Calculated properties

When the interface of β-Ga2O3 with β-(InxGa1−x)2O3 (x = 0.125), pseudomorphic on β-Al0.5In0.5GaO3(010) is calculated with a dielectric-dependent hybrid + spin-orbit coupling, the conduction band step from β-Ga2O3 to β-In0.25Ga1.75O3 is -0.166 eV, the theoretical energy gap of β-Ga2O3 is 4.80 eV and the theoretical energy gap of β-In0.25Ga1.75O3 is 4.71 eV.
We ran a dielectric-dependent hybrid + spin-orbit coupling on the interface of β-(InxGa1−x)2O3 (x = 0.125) with β-AlInxGa1−xO3 (x = 0.5), pseudomorphic on β-Al0.5In0.5GaO3(−201) and found that its conduction band step from β-In0.25Ga1.75O3 to β-AlIn0.5Ga0.5O3 is 0.395 eV, its theoretical energy gap of β-In0.25Ga1.75O3 is 4.68 eV and its theoretical energy gap of β-AlIn0.5Ga0.5O3 is 5.11 eV.
When the interface of AlAs1−xSbx (x = 0.8125) with aluminum antimonide, pseudomorphic on GaSb(001) is calculated with HSE06 + spin-orbit coupling, the conduction band step from AlAs0.1875Sb0.8125 to AlSb is 0.113 eV, the valence band step from AlSb to AlAs0.1875Sb0.8125 is -0.0978 eV, the theoretical energy gap of AlAs0.1875Sb0.8125 is 1.44 eV and the theoretical energy gap of AlSb is 1.46 eV.
When the interface of In0.4375Al0.25Ga0.3125As0.875P0.125 with In0.125Al0.125Ga0.75P, pseudomorphic on GaAs(001) is calculated with HSE06 + spin-orbit coupling, the conduction band step from In0.4375Al0.25Ga0.3125As0.875P0.125 to In0.125Al0.125Ga0.75P is 0.165 eV, the valence band step from In0.125Al0.125Ga0.75P to In0.4375Al0.25Ga0.3125As0.875P0.125 is 0.335 eV, the theoretical energy gap of In0.4375Al0.25Ga0.3125As0.875P0.125 is 1.30 eV and the theoretical energy gap of In0.125Al0.125Ga0.75P is 1.80 eV.
When GaAs0.6875P0.3125/Al0.4375Ga0.5625As0.75P0.25 on In0.5625Ga0.4375P(001) is calculated with HSE06 + spin-orbit coupling, the conduction band step from GaAs0.6875P0.3125 to Al0.4375Ga0.5625As0.75P0.25 is 0.125 eV, the valence band step from Al0.4375Ga0.5625As0.75P0.25 to GaAs0.6875P0.3125 is 0.252 eV, the theoretical energy gap of GaAs0.6875P0.3125 is 1.45 eV and the theoretical energy gap of Al0.4375Ga0.5625As0.75P0.25 is 1.83 eV.
When the interface of cadmium selenide with ZnxMg1−xSe (x = 0.1875), pseudomorphic on Zn0.125Cd0.875Se(001) is calculated with HSE06 + spin-orbit coupling, the conduction band step from CdSe to Zn0.1875Mg0.8125Se is 1.09 eV, the valence band step from Zn0.1875Mg0.8125Se to CdSe is 0.560 eV, the theoretical energy gap of CdSe is 1.37 eV and the theoretical energy gap of Zn0.1875Mg0.8125Se is 3.03 eV.
We ran HSE06 + spin-orbit coupling on In0.75Ga0.25P/In0.625Ga0.375P on In0.75Ga0.25P(110) and found that its conduction band step from In0.75Ga0.25P to In0.625Ga0.375P is 0.0290 eV, its valence band step from In0.625Ga0.375P to In0.75Ga0.25P is -0.0259 eV, its theoretical energy gap of In0.75Ga0.25P is 1.56 eV and its theoretical energy gap of In0.625Ga0.375P is 1.57 eV.
We ran HSE06 + spin-orbit coupling on the interface of Si1−xGex (x = 0.53125) with Si1−xGex (x = 0.375), pseudomorphic on Ge(001) and found that its conduction band step from Si0.46875Ge0.53125 to Si0.625Ge0.375 is -0.150 eV, its valence band step from Si0.625Ge0.375 to Si0.46875Ge0.53125 is 0.0699 eV, its theoretical energy gap of Si0.46875Ge0.53125 is 0.684 eV and its theoretical energy gap of Si0.625Ge0.375 is 0.604 eV.
When the interface of indium phosphide with In0.5625Ga0.4375As0.8125P0.1875, pseudomorphic on In0.5625Ga0.4375As0.8125P0.1875(001) is calculated with HSE06 + spin-orbit coupling, the conduction band step from InP to In0.5625Ga0.4375As0.8125P0.1875 is -0.220 eV, the valence band step from In0.5625Ga0.4375As0.8125P0.1875 to InP is -0.357 eV, the theoretical energy gap of InP is 1.39 eV and the theoretical energy gap of In0.5625Ga0.4375As0.8125P0.1875 is 0.815 eV.
When AlSb/AlAs0.375Sb0.625 on AlAs0.375Sb0.625(001) is calculated with HSE06 + spin-orbit coupling, the conduction band step from AlSb to AlAs0.375Sb0.625 is -0.0755 eV, the valence band step from AlAs0.375Sb0.625 to AlSb is 0.327 eV, the theoretical energy gap of AlSb is 1.24 eV and the theoretical energy gap of AlAs0.375Sb0.625 is 1.49 eV.
We ran HSE06 + spin-orbit coupling on the interface of germanium with Si1−xGex (x = 0.3125), pseudomorphic on Si(001) and found that its conduction band step from Ge to Si0.6875Ge0.3125 is -0.291 eV, its valence band step from Si0.6875Ge0.3125 to Ge is 0.731 eV, its theoretical energy gap of Ge is 0.455 eV and its theoretical energy gap of Si0.6875Ge0.3125 is 0.896 eV.
We ran HSE06 + spin-orbit coupling on the interface of Si1−xGex (x = 0.90625) with Si1−xGex (x = 0.84375), pseudomorphic on Si0.25Ge0.75(001) and found that its conduction band step from Si0.09375Ge0.90625 to Si0.15625Ge0.84375 is 0.0259 eV, its valence band step from Si0.15625Ge0.84375 to Si0.09375Ge0.90625 is 0.0668 eV, its theoretical energy gap of Si0.09375Ge0.90625 is 0.806 eV and its theoretical energy gap of Si0.15625Ge0.84375 is 0.899 eV.
We ran HSE06 + spin-orbit coupling on the interface of ZnxCd1−xSe (x = 0.1875) with Zn0.3125Cd0.25Mg0.4375S0.625Se0.375, pseudomorphic on InP(001) and found that its conduction band step from Zn0.1875Cd0.8125Se to Zn0.3125Cd0.25Mg0.4375S0.625Se0.375 is 0.724 eV, its valence band step from Zn0.3125Cd0.25Mg0.4375S0.625Se0.375 to Zn0.1875Cd0.8125Se is 0.622 eV, its theoretical energy gap of Zn0.1875Cd0.8125Se is 1.46 eV and its theoretical energy gap of Zn0.3125Cd0.25Mg0.4375S0.625Se0.375 is 2.80 eV.
We ran HSE06 + spin-orbit coupling on the interface of In0.125Al0.25Ga0.625Sb with InxAl1−xSb (x = 0.125), pseudomorphic on GaSb(001) and found that its conduction band step from In0.125Al0.25Ga0.625Sb to In0.125Al0.875Sb is 0.262 eV, its valence band step from In0.125Al0.875Sb to In0.125Al0.25Ga0.625Sb is 0.268 eV, its theoretical energy gap of In0.125Al0.25Ga0.625Sb is 0.821 eV and its theoretical energy gap of In0.125Al0.875Sb is 1.35 eV.
When the interface of gallium antimonide with indium arsenide, pseudomorphic on InAs(001) is calculated with HSE06 + spin-orbit coupling, the conduction band step from GaSb to InAs is -0.899 eV, the valence band step from InAs to GaSb is 0.589 eV, the theoretical energy gap of GaSb is 0.610 eV and the theoretical energy gap of InAs is 0.300 eV. When the interface of GaSb with InAs is measured, the valence band offset is 0.51 eV (in size). When the interface of InAs with GaSb is measured, the conduction band offset is 0.88 eV (GaSb's edge is the higher, 300 K).
When the interface of indium phosphide with In0.75Al0.25As0.5P0.5, pseudomorphic on InP(001) is calculated with HSE06 + spin-orbit coupling, the conduction band step from InP to In0.75Al0.25As0.5P0.5 is 0.103 eV, the valence band step from In0.75Al0.25As0.5P0.5 to InP is -0.110 eV, the theoretical energy gap of InP is 1.38 eV and the theoretical energy gap of In0.75Al0.25As0.5P0.5 is 1.38 eV.
When the interface of ZnxMg1−xS (x = 0.5625) with zinc selenide, pseudomorphic on GaAs(001) is calculated with HSE06 + spin-orbit coupling, the conduction band step from Zn0.5625Mg0.4375S to ZnSe is -0.338 eV, the valence band step from ZnSe to Zn0.5625Mg0.4375S is -0.922 eV, the theoretical energy gap of Zn0.5625Mg0.4375S is 3.58 eV and the theoretical energy gap of ZnSe is 2.32 eV.
We ran HSE06 + spin-orbit coupling on In0.75Al0.25P/Al0.0625Ga0.9375As on Al0.25Ga0.75As(001) and found that its conduction band step from In0.75Al0.25P to Al0.0625Ga0.9375As is -0.154 eV, its valence band step from Al0.0625Ga0.9375As to In0.75Al0.25P is -0.479 eV, its theoretical energy gap of In0.75Al0.25P is 2.00 eV and its theoretical energy gap of Al0.0625Ga0.9375As is 1.37 eV.
When the interface of AlAs1−xSbx (x = 0.25) with aluminum antimonide, pseudomorphic on In0.75Ga0.25As(001) is calculated with HSE06 + spin-orbit coupling, the conduction band step from AlAs0.75Sb0.25 to AlSb is 0.342 eV, the valence band step from AlSb to AlAs0.75Sb0.25 is -0.476 eV, the theoretical energy gap of AlAs0.75Sb0.25 is 1.37 eV and the theoretical energy gap of AlSb is 1.24 eV.
We ran HSE06 + spin-orbit coupling on the interface of In0.5625Ga0.4375As0.8125Sb0.1875 with In0.5Al0.5As0.9375Sb0.0625, pseudomorphic on InAs0.1875P0.8125(110) and found that its conduction band step from In0.5625Ga0.4375As0.8125Sb0.1875 to In0.5Al0.5As0.9375Sb0.0625 is 0.421 eV, its valence band step from In0.5Al0.5As0.9375Sb0.0625 to In0.5625Ga0.4375As0.8125Sb0.1875 is 0.405 eV, its theoretical energy gap of In0.5625Ga0.4375As0.8125Sb0.1875 is 0.383 eV and its theoretical energy gap of In0.5Al0.5As0.9375Sb0.0625 is 1.21 eV.
We ran HSE06 + spin-orbit coupling on the interface of InxAl1−xAs (x = 0.0625) with Zn0.5Mg0.5S0.875Se0.125, pseudomorphic on GaAs(110) (remark: this method failed a lab check: barrier for electrons) and found that its conduction band step from In0.0625Al0.9375As to Zn0.5Mg0.5S0.875Se0.125 is 0.00736 eV.
We ran HSE06 + spin-orbit coupling on the interface of gallium arsenide with InxGa1−xP (x = 0.5625), pseudomorphic on GaAs(001) and found that its conduction band step from GaAs to In0.5625Ga0.4375P is 0.102 eV, its valence band step from In0.5625Ga0.4375P to GaAs is 0.429 eV, its theoretical energy gap of GaAs is 1.30 eV and its theoretical energy gap of In0.5625Ga0.4375P is 1.84 eV.
When the interface of AlxGa1−xAs (x = 0.8125) with Al0.1875Ga0.8125As0.75P0.25, pseudomorphic on GaAs(001) is calculated with HSE06 + spin-orbit coupling, the conduction band step from Al0.8125Ga0.1875As to Al0.1875Ga0.8125As0.75P0.25 is 0.0571 eV, the valence band step from Al0.1875Ga0.8125As0.75P0.25 to Al0.8125Ga0.1875As is -0.293 eV, the theoretical energy gap of Al0.8125Ga0.1875As is 1.97 eV and the theoretical energy gap of Al0.1875Ga0.8125As0.75P0.25 is 1.73 eV.
We ran HSE06 + spin-orbit coupling on the interface of GaAs1−xPx (x = 0.875) with AlxGa1−xAs (x = 0.1875), pseudomorphic on GaAs(001) and found that its conduction band step from GaAs0.125P0.875 to Al0.1875Ga0.8125As is 0.0432 eV, its valence band step from Al0.1875Ga0.8125As to GaAs0.125P0.875 is -0.124 eV, its theoretical energy gap of GaAs0.125P0.875 is 1.61 eV and its theoretical energy gap of Al0.1875Ga0.8125As is 1.53 eV.
When Cd0.3125Mg0.6875S0.8125Se0.1875/In0.25Ga0.75P on GaAs(110) is calculated with HSE06 + spin-orbit coupling (remark: this method failed a lab check: barrier for electrons), the conduction band step from Cd0.3125Mg0.6875S0.8125Se0.1875 to In0.25Ga0.75P is 0.0629 eV.
We ran HSE06 + spin-orbit coupling on the interface of indium phosphide with InxGa1−xAs (x = 0.5625), pseudomorphic on InP(001) and found that its conduction band step from InP to In0.5625Ga0.4375As is -0.329 eV, its valence band step from In0.5625Ga0.4375As to InP is -0.454 eV, its theoretical energy gap of InP is 1.38 eV and its theoretical energy gap of In0.5625Ga0.4375As is 0.601 eV.
When the interface of InxGa1−xSb (x = 0.4375) with In0.5Al0.5As0.4375Sb0.5625, pseudomorphic on In0.375Al0.625Sb(001) is calculated with HSE06 + spin-orbit coupling, the conduction band step from In0.4375Ga0.5625Sb to In0.5Al0.5As0.4375Sb0.5625 is 0.161 eV, the valence band step from In0.5Al0.5As0.4375Sb0.5625 to In0.4375Ga0.5625Sb is 0.336 eV, the theoretical energy gap of In0.4375Ga0.5625Sb is 0.227 eV and the theoretical energy gap of In0.5Al0.5As0.4375Sb0.5625 is 0.724 eV.
We ran HSE06 + spin-orbit coupling on the interface of AlxGa1−xSb (x = 0.5) with InxAl1−xAs (x = 0.5), pseudomorphic on In0.9375Al0.0625As(001) and found that its conduction band step from Al0.5Ga0.5Sb to In0.5Al0.5As is -0.674 eV, its valence band step from In0.5Al0.5As to Al0.5Ga0.5Sb is 0.590 eV, its theoretical energy gap of Al0.5Ga0.5Sb is 1.17 eV and its theoretical energy gap of In0.5Al0.5As is 1.08 eV.
We ran HSE06 + spin-orbit coupling on the interface of Al0.0625Ga0.9375As0.875Sb0.125 with indium arsenide, pseudomorphic on InP(110) and found that its conduction band step from Al0.0625Ga0.9375As0.875Sb0.125 to InAs is -0.150 eV, its theoretical energy gap of Al0.0625Ga0.9375As0.875Sb0.125 is 0.518 eV and its theoretical energy gap of InAs is 0.375 eV.
When La0.5Y0.5ScO3/KNbO3 on SrTiO3(001) is calculated with a dielectric-dependent hybrid + spin-orbit coupling (remark: this method failed a lab check: barrier for electrons), the conduction band step from La0.5Y0.5ScO3 to KNbO3 is -3.46 eV.
When the interface of AlxGa1−xAs (x = 0.6875) with aluminum phosphide, pseudomorphic on AlP(110) is calculated with HSE06 + spin-orbit coupling, the conduction band step from Al0.6875Ga0.3125As to AlP is -0.0861 eV, the valence band step from AlP to Al0.6875Ga0.3125As is 0.980 eV, the theoretical energy gap of Al0.6875Ga0.3125As is 1.36 eV and the theoretical energy gap of AlP is 2.25 eV.
When In0.5625Ga0.4375As/In0.75Ga0.25As0.5P0.5 on In0.625Al0.375As(001) is calculated with HSE06 + spin-orbit coupling, the conduction band step from In0.5625Ga0.4375As to In0.75Ga0.25As0.5P0.5 is 0.157 eV, the valence band step from In0.75Ga0.25As0.5P0.5 to In0.5625Ga0.4375As is 0.192 eV, the theoretical energy gap of In0.5625Ga0.4375As is 0.540 eV and the theoretical energy gap of In0.75Ga0.25As0.5P0.5 is 0.889 eV.